formula  case  theory  Rh-H distance (breaking bond) [Å]  Mayer bond order of the breaking Rh–H bond  N···H separation in the nascent bond [Å]  Mayer bond order of the incipient N···H bond
transition structure for forming Rh(CO)4 and NH3 from RhH(CO)4 and NH2 by gas-phase abstraction  doublet path  ωB97X-D3(BJ)  1.59  0.69  1.95  0.11